Simulation summary

## In2Ir2RhY3Ge [Amm2]
r2SCAN meta-GGA results
width of hyperbolic range: 0.00 eV
mean interband ε2 from 800 to 2500 nm: 37

## CuTa5 [C2/m]
r2SCAN meta-GGA results
width of hyperbolic range: 0.00 eV
mean interband ε2 from 800 to 2500 nm: 53

## PtRhRuZr [Pmmm]
r2SCAN meta-GGA results
width of hyperbolic range: 0.00 eV
mean interband ε2 from 800 to 2500 nm: 39

## Ga2Pt2MgBa [P-3m1]
r2SCAN meta-GGA results
width of hyperbolic range: 0.89 eV
mean interband ε2 from 800 to 2500 nm: 20

## Rh9VTi2 [P4/mmm]
r2SCAN meta-GGA results
width of hyperbolic range: 0.00 eV
mean interband ε2 from 800 to 2500 nm: 51

## GaV4GeN2 [P-6m2]
r2SCAN meta-GGA results
width of hyperbolic range: 0.00 eV
mean interband ε2 from 800 to 2500 nm: 49

## GaCu2Hf2 [P4/mbm]
r2SCAN meta-GGA results
width of hyperbolic range: 0.00 eV
mean interband ε2 from 800 to 2500 nm: 36

## ZnCu3La4 [Pmm2]
r2SCAN meta-GGA results
width of hyperbolic range: 0.00 eV
mean interband ε2 from 800 to 2500 nm: 40